First-principles data

Calculations on a substitutional barium atom (Ba$_{\mathrm{Nb}}$) in columbium [Im-3m] (6.25% Ba substitution) with DFT (PBEsol) yield a D(E) averaged from about 0.4 eV below to about 0.4 eV above E$_{F}$ of 1.287 states/eV per atom.

In the lab, SrRuO3 (perovskite, Pnma) shows an ordered moment of 1.4 μB (for Ru, neutron diffraction). Calculations on tetragonal monostrontium ruthenate [I4/mcm] with BLYP yield a D(E) averaged from about 0.4 eV below to about 0.4 eV above E$_{F}$ of 0.539 states/eV per atom, a near-E$_{F}$ spin polarization of -18.04 % and a maximum site-projected spin moment of 1.135 μB.

With LAK, we obtain for Cu$_{5}$Pt$_{7}$ [P4mm] a D(E) averaged from about 0.4 eV below to about 0.4 eV above E$_{F}$ of 0.921 states/eV per atom.

With hybrid DFT (HSE06), we obtain for niobium on the scandium site (Nb$_{\mathrm{Sc}}$) in PdRuSc$_{2}$ [P4/mmm] (1 out of 16) a D(E) averaged from about 0.4 eV below to about 0.4 eV above E$_{F}$ of 0.302 states/eV per atom.

Calculations on In$_{6}$IrSr [Pmma] with HISS yield a D(E) averaged from about 0.4 eV below to about 0.4 eV above E$_{F}$ of 0.237 states/eV per atom.

Calculations on molybdenum on the titanium site (Mo$_{\mathrm{Ti}}$) in AlTiLaGe$_{2}$ [I-4m2] (1 out of 5) with HISS yield a D(E) averaged from about 0.4 eV below to about 0.4 eV above E$_{F}$ of 0.394 states/eV per atom.

Calculations on bismuth on the selenium site (Bi$_{\mathrm{Se}}$) (site 4 of 7) in Mo$_{2}$Ta$_{2}$SSe$_{7}$ [Pm] (1 out of 14) with rVV10 yield a D(E) averaged from about 0.4 eV below to about 0.4 eV above E$_{F}$ of 0.545 states/eV per atom.

Calculations on F substituting for S (6-fold site) in Nb3S4 [P63/m] (1 in 16) with DFT (r2SCAN) yield a D(E) averaged from about 0.4 eV below to about 0.4 eV above E$_{F}$ of 0.407 states/eV per atom.

Calculations on neutral antisite rhodium on the aluminum sublattice (Rh$_{\mathrm{Al}}$) (8-fold site) in Al$_{4}$CoRh$_{3}$ [P4/mmm] (calculated in a cell of 32 atoms) with DFT (r2SCAN) yield a D(E) averaged from about 0.4 eV below to about 0.4 eV above E$_{F}$ of 0.341 states/eV per atom, a near-E$_{F}$ spin polarization of 12.24 %, a cell spin magnetic moment of 3.231 μB and a maximum site-projected spin moment of 0.703 μB.

Calculations on neutral oxygen at an interstitial site (O$_{\mathrm{i}}$) in W$_{3}$Ta$_{13}$ [Amm2] (calculated in a cell of 32 atoms) with r2SCAN+D3(BJ)-ATM yield a D(E) averaged from about 0.4 eV below to about 0.4 eV above E$_{F}$ of 0.959 states/eV per atom.

With r2SCAN+D3(BJ), we obtain for tantalum on the platinum site (Ta$_{\mathrm{Pt}}$) (site 3 of 3) in tetragonal AlPt$_{3}$ [P4/mbm] (1 out of 24) a D(E) averaged from about 0.4 eV below to about 0.4 eV above E$_{F}$ of 0.395 states/eV per atom.

Calculations on Rh$_{2}$SrB$_{2}$ [Fddd] with hybrid DFT (HSE06) yield a D(E) averaged from about 0.4 eV below to about 0.4 eV above E$_{F}$ of 0.141 states/eV per atom.